According to r2SCAN, fluorine interstitial at the 90-degree Si-core basal-plane Shockley partial in SiC (P63mc) (4H polytype, Burgers vector 1/3⟨1-100⟩, line along ⟨11-20⟩, glide plane (0001), core structure: glide set, with the double-period reconstruction, one defect per 12.3 Å of line) has a d_NN(F), bulk, q = -1 of 1.86 Å and a Löwdin partial charge of F in the bulk for the -1 charge state of -0.44 e.